Calculated properties

Calculations on nitrogen at an interstitial site in monoclinic hafnia (net magnetization 1 μB (q = -2), 0 μB (q = -3)) with HSE06 hybrid DFT (remark: one charge is never the lowest (negative U); the same atoms are lower as another defect; the carrier changes its orbital on the way; such barriers missed their lab check, and real ones can be far lower) yield a classical e⁻ capture barrier (CCD curve crossing, q<sub>initial</sub> = -2) of 0.18 eV and a nonradiative electron capture barrier in the Marcus approximation, charge state -2 before capture of 0.10 eV.